Simulation summary

hybrid DFT (HSE06) run on monoclinic ZrO2 [P21/c], interstitial O, charge -1, spin 1/2, about C1 symmetry, nucleus: Zr with 7 O at 2.06 to 2.29 Å, 3.19 Å from the atom with the most spin (remark: this charge is never the stable one; the isotropic part is numerically unsure by about 3 MHz; the isotropic part lacks core polarization) finished: ⁹¹Zr principal hyperfine coupling constant of smallest magnitude = 6.11 MHz, ⁹¹Zr principal hyperfine coupling constant of intermediate magnitude = 6.22 MHz, ⁹¹Zr principal hyperfine coupling constant of largest magnitude = 6.86 MHz
DFT (LDA) run on 7L WSe2 (AbA BcB CaC AbA BcB CaC AbA), stacking listed bottom to top, anions in uppercase (remark: not checked against measurements; the LDA lacks long-range dispersion) finished: interlayer binding energy Eb per interface = 12.44 meV Å⁻²
HISS run on interstitial H in amorphous In-Ga-Zn oxide (In:Ga:Zn = 1:1:4), mean over sites, Fermi level at the conduction band minimum, against ½H2 (remark: a learned potential made the glass; not checked against measurements; some of its traps are shallow in r2SCAN, and may ionise in a larger cell) finished: formation energy of the defect in the -1 charge state = 0.26 eV
r2SCAN+rVV10 run on single Re atom on free-standing monolayer 1H-WS2 with a single W vacancy, at its adsorption site (remark: the spin state depends on the k-mesh) finished: site-projected moment of Re (Hirshfeld scheme) = 0.28 μB, total magnetisation = 1 μB
transition-state theory on ωB97M(2)//PBE0-D3(BJ) with Lindemann falloff run on gas-phase reaction Si(CH3)3(OC(CH3)(CHC(CH3)(O))) → Si(CH3)3(OH) + CH3C(O)CHCCH2 (remark: the same calculation in ωB97M-V missed its lab check on main-group rates) finished: log10 of the first-order rate constant in s⁻¹ at 300 °C under 100 Pa of N2 = -15.5
DFT (r2SCAN) run on amorphous ternary oxide containing indium and zinc in a mole ratio of 1 to 3, O atom (of a hydroxyl; neighbours Zn at 1.97 Å (which has 5 O), In at 2.10 Å (6 O); H at 1.011 Å; 1.01 Å from the defect) at interstitial H (charge +1; as a hydroxyl; nearest metals Zn at 2.3 Å, In at 2.5 Å, Zn at 2.7 Å, Zn at 2.7 Å and Zn at 2.8 Å) (remark: such values missed their lab check; a learned potential made the glass; includes a lasting rearrangement of the glass) finished: ¹⁷O C_Q = -3.74 MHz, ηQ = 0.64
PBE0-D3(BJ)/SMD//B3LYP-D4 run on aqueous In–As oxidation reaction between H2O2 and the In(OH)2(H2O)–AsH2 molecular cluster model of InAs, 3 additional explicit water molecules, 1 M etchant, stepwise oxidation (remark: this method missed its lab check; includes the metal's uptake of water; the metal may hold too few waters) finished: G(reactant complex) − G(separated reactants) at 25 °C = -20.2 kJ/mol, Gibbs energy of the first transition state relative to the separated reactants (As-O forms, O-O breaks and 2 H transfers, 25 °C) = 86.0 kJ/mol, Gibbs energy of the first intermediate relative to the separated reactants (with the bond whole and no new group other than water on the metal after the oxidant has split, 25 °C) = -247.0 kJ/mol, ΔG(TS2, 2 H transfers) vs. separated reactants at 25 °C = -244.0 kJ/mol, Gibbs energy of the second intermediate relative to the separated reactants (with the bond whole and no new group other than water on the metal after the oxidant has split, 25 °C) = -262.0 kJ/mol, G_rel of the 3rd TS (In-As bond-breaking step, T = 25 °C, zero at isolated reactants) = -232.6 kJ/mol
LAK run on Pt5TlAs [#123], r2SCAN lattice parameters and atomic positions finished: ballistic-limit conductance per cross-sectional area, current crossing the (001) plane = 0.217 ×10¹⁵ S/m², ballistic-limit conductance per cross-sectional area, current crossing the (100) plane = 0.171 ×10¹⁵ S/m², ballistic-limit conductance per cross-sectional area, current crossing the (110) plane = 0.184 ×10¹⁵ S/m², ballistic-limit conductance per cross-sectional area, current crossing the (101) plane = 0.192 ×10¹⁵ S/m², ballistic-limit conductance per cross-sectional area, current crossing the (111) plane = 0.192 ×10¹⁵ S/m²
r2SCAN molecular dynamics run on amorphous SiO2 with 4.1 Si-CH3 per nm², one impact of a neutral 25 eV Ar atom, incident along the normal, aimed at a point 0.1 Å from the highest Si atom, on a line that passes 1.28 Å from H 1.7 Å above the top and 1.40 Å from C 0.8 Å above the top, slab at 0 K, depths below the host's highest atom, negative above it (remark: the total energy wasn't well conserved; one trajectory, not a mean; a learned potential made the glass) finished: slab kinetic energy at 171.3 fs = 8.55 eV, slab kinetic energy at 211.5 fs = 8.38 eV
r2SCAN+rVV10 run on Hf(MeCp)2Me(OMe) adsorbed on W(110), with half a layer of O in threefold hollows (2×1), 0.59 intact molecules per nm² (remark: at best metastable, as a reacted form is lower in r2SCAN+rVV10) finished: adsorbate net charge from Bader analysis = 0.29 e, Φ(with adsorbate) − Φ(without adsorbate) = -1.58 eV
r2SCAN ΔSCF on r2SCAN+rVV10 geometries run on gaseous (ethyldimethylamine)trihydridoaluminium (AlH3(NEtMe2)), Al atom (bonded to 3 H and N), isolated molecular species (remark: its lab check passed, but lacked some of these elements) finished: Al 2p3/2 binding energy shift relative to Al bonded to 3 Cl in gas-phase AlCl3 = -4.23 eV, ΔBE_initial(Al 2p3/2) vs. Al bonded to 3 Cl in AlCl3(g) = -4.06 eV, screening contribution to the Al 2p3/2 binding energy shift with respect to Al bound to 3 Cl atoms in gaseous AlCl3 = -0.17 eV
DD-r2SCAN run on GaP, gallium interstitial (Ga_i), energetically preferred configuration in each charge state (remark: not checked against measurements) finished: relaxation volume at charge +1, Fermi level at the top of the valence band = 18.8 Å3, Ω_rel for q = +1 with EF at the conduction-band minimum = 16.0 Å3, sensitivity of the defect formation energy to biaxial tensile strain in the (001) plane, charge state +1, electron chemical potential at the VBM = -122 meV/%, ∂E_form/∂ε for [110] uniaxial loading with free lateral relaxation, tensile strain positive, charge +1, Fermi energy at the VBM = -60 meV/%
transition-state theory on CCSD(T)//PBE0-D3(BJ) run on gas-phase reaction Zn(nBu)Cl → ZnHCl + C4H8, C4H8: 1-butene (remark: not checked against measurements) finished: log10[k∞(200 °C)/s⁻¹] = -9.4, log10[k∞(300 °C)/s⁻¹] = -5.5, log10[k∞(400 °C)/s⁻¹] = -2.7
r2SCAN-D4//ωB97X-D3(BJ) run on dissociative attachment of a free electron to MoOCl(NH2) (gas phase, products MoCl(NH2)⁻ and O) (remark: not checked against measurements; a ground state's spin is unsure) finished: reaction threshold energy from thermochemistry at 0 K = 5.52 eV
r2SCAN on HSE06 geometries run on GaN, titanium on the gallium site (TiGa), charge 0, spin 1/2, about Cs symmetry, nucleus: Ti with 4 N at 1.99 to 2.04 Å, part of the defect and with the most spin (remark: not checked against measurements) finished: ⁴⁷Ti quadrupolar coupling constant = 39.2 MHz
HSE06 on r2SCAN+rVV10 geometries run on vacuum-separated HfO2 (110) slab containing 6 cation planes and constructed from the tetragonal structure (space group P42/nmc), 3.6 × 3.6 × 5.2 Å cell setting, -3% equibiaxial strain, adsorbate-free (remark: not checked against measurements; it may have no barrier to the lower form; only metastable; the k-mesh can miss a band edge) finished: energy from the valence band maximum to the vacuum level (average of both surfaces) = 8.68 eV, average electron affinity (EA) of the top and bottom surfaces = 3.28 eV, calculated Eg (counting any surface states) = 5.40 eV
scalar-relativistic MP2 run on an isolated pair of neutral Cl and Rh atoms, lowest electronic state found, classical scattering by the repulsive part of the potential, by centre-of-mass energy (remark: not checked against measurements) finished: momentum-transfer cross section at 100 eV = 3.68 Å², momentum-transfer cross section at 300 eV = 2.34 Å², momentum-transfer cross section at 1000 eV = 1.25 Å², momentum-transfer cross section at 3000 eV = 0.609 Å²
rev-vdW-DF2 run on IrO2 adsorbed on the Ir (111) facet (remark: this method missed its lab check on binding energies) finished: harmonic Gibbs free energy of adsorption at 10 Pa and 200 °C = -2.80 eV, harmonic Gibbs free energy of adsorption at 10 Pa and 300 °C = -2.53 eV, harmonic Gibbs free energy of adsorption at 10 Pa and 400 °C = -2.25 eV
HSE06-D3(BJ)//r2SCAN+rVV10 with a CCSD(T) cluster correction run on β-Si3N4(0001) with surface group densities of 6.0 nm⁻² for NH2 and 6.0 nm⁻² for NH, etch step (*N)2(*NH)SiBr + HF(g) → (*N)2SiBrF···*NH2 (HF adding across the Si-N back bond (to *NH)), 1.50 nm² supercell (remark: not checked against measurements; other bonds change too; the product isn't quite the equation's) finished: E_rxn (product minus isolated reactants) = -0.74 eV
hybrid DFT (HSE06) run on an interstitial O2 molecule in amorphous InGaZnO4, at a site beside a void where it rests at charge 0 as a triplet O2 molecule, with O bonded to no metal, and O bonded to no metal (remark: a learned potential made the glass; not checked against measurements, and a related check on crystals missed; one site in one model) finished: effective two-electron correlation energy (U_eff) = 0.93 eV
detailed balance with unit sticking on r2SCAN+rVV10//rev-vdW-DF2 run on cyclo[CH(SiI3)CHCHCHCH](ads) on NiSi(111), Ni/Si-terminated (remark: the same calculation in rev-vdW-DF2 missed its lab check on binding energies) finished: lg(k_des/s⁻¹) at T = 200 °C = -4.8, lg(k_des/s⁻¹) at T = 300 °C = -0.5, lg(k_des/s⁻¹) at T = 400 °C = 2.6
ωB97X-D3(BJ) run on gaseous TiCl2Br⁺, singlet, cation of: bromodichlorotitanium finished: ZPE = 0.116 eV
transition-state theory on rev-vdW-DF2//r2SCAN+rVV10 run on a-Al2O3 with a surface OH coverage of 7.2 per nm², WOCl4 adsorbed, at a gas pressure of 10 Pa, in a 1.11 nm² simulation cell (remark: not checked against measurements; includes a surface proton's move; one patch of a glass that a learned potential made; the slab has a lower form) finished: log10 of the equilibrium fractional coverage by the intact molecule at 250 °C, ignoring reactions = -1.3
RPBE on rescaled r2SCAN geometries run on Nb [#229], unsupported nanowire of diameter 1.32 nm with its axis along [100], made, 25 atoms in one repeat length (remark: this method missed its lab check on elements' work functions) finished: work function = 3.82 eV
DFT (LDA) run on yttrium-doped TiO2 anatase with interstitial hydrogen (1 Y in place of Ti and 1 H_int in 8 formula units), relaxed to zero stress, lowest-energy configuration sampled, SG P1, axes as in ideal anatase, a ≤ b (remark: the same calculation in PBEsol on the r2SCAN+rVV10 structure missed its lab check) finished: electronic dielectric constant along a = 5.94, bb component of the electronic dielectric tensor = 6.31, ε∞ along c = 5.67
transition-state theory on rev-vdW-DF2//r2SCAN+rVV10 run on pristine Ru(0001), methoxo(methyl)bis(methylcyclopentadienyl)hafnium adsorbed on a full inhibitor layer of butanethiol (bound by BuSH → C4H9S* + ½ H2; 5.7 per nm²), at a gas pressure of 10 Pa, in a 1.57 nm² simulation cell (remark: not checked against measurements; with estimated vibrations) finished: log10 of the equilibrium fractional coverage by the intact molecule at 250 °C, ignoring reactions = -10.6
ωB97M-V/SMD//B3LYP-D4 run on the aqueous cleavage of the Hf-O bond of Hf(OH)3-OZr(OH)3 (a cluster model of doped or mixed HfO2) by F⁻, 3 further explicit waters, etchant at 1 mol/L, a path on which the metal first binds the new group (remark: this method missed its lab check; the metal has fewer neighbors than in many solids, so may react far more easily than its film; the metal may hold too few waters; ωB97M-V's barriers on metals are below measured ones; forms with a further bridge, which can be much lower, were left out) finished: gas-phase electronic component of the free-energy barrier at 25 °C = 49.6 kJ/mol, implicit-solvent correction to the activation free energy at 25 °C = 6.1 kJ/mol, zero-point energy contribution to the Gibbs free energy of activation at 25 °C = 1.5 kJ/mol, finite-temperature enthalpy correction to the Gibbs free energy barrier (without ZPVE) at 25 °C = -4.2 kJ/mol, entropy term (-TΔS) of the free energy barrier at 25 °C = 7.9 kJ/mol
RPBE//r2SCAN+rVV10 run on bulk ZrF4 [C2/c], etch reaction ZrF4(s) + 3 CH3OH(g) → ZrF(OCH3)3(g) + 3 HF(g) (remark: only r2SCAN+rVV10 has a lab check's verdict) finished: energy of the overall reaction per atom removed = 1.87 eV
r2SCAN+rVV10 on rescaled rev-vdW-DF2 geometries run on substitutional Cu at the Zr site 4.6 Å below the Si-terminated ZrSi2(021) surface, axes c < a < b, Cu relaxes off the site (remark: the same calculation in rev-vdW-DF2 missed its lab check on pure metals) finished: E_f(Cu_Zr) with respect to solid Cu and Zr = 4.17 eV
r2SCAN+rVV10 run on BuPO3H2 adsorbed on bare Cu(111), 0.67 intact molecules per nm² finished: surface distortion energy = 0.06 eV, deformation energy of the adsorbate = 0.12 eV, interaction energy of the deformed adsorbate and surface = -1.52 eV, nonlocal correlation contribution to the adsorption energy (dispersion) = -0.55 eV
TASK run on threefold-coordinated Si atom (O_3≡Si•) near the interface of SiO2 on polar 4H-SiC faces, 4.6 Å from interface 1 on the amorphous SiO2 side, Si-face (0001) 4H-SiC/SiO2 interface (remark: one site in one model; shallow levels aren't counted) finished: stable charge state q at EF = EV (4H-SiC) = 1 e, stable charge state at the CBM of 4H-SiC = 0.00 e
DD-PBE0 on r2SCAN+rVV10 geometries run on perovskite (CaTiO3)_8 cell with 1 O missing and Ga occupying 2 of the Ti positions, most stable of the arrangements considered, mechanically free, symmetry Pm (remark: not checked against measurements) finished: calculated Eg = 4.04 eV